First-principles data

r²SCAN run on NaAg3I4 in P-43m (remark: doubtful: it includes the strain energy of another functional's geometry) finished: energy of mixing ΔE_mix (reference states: AgI and NaI, both in space group F-43m) = 6.479 meV atom⁻¹